compound  space group  system  method  remark  E_vac − E_CBM [eV]
barium praseodymium manganese sulfide (BaPr2MnS5)  I4/mcm  (001) surface plane, terminated by a half-occupied layer of S, with BaMn beneath, from the bulk band edges  HSE  4f levels left out  4.54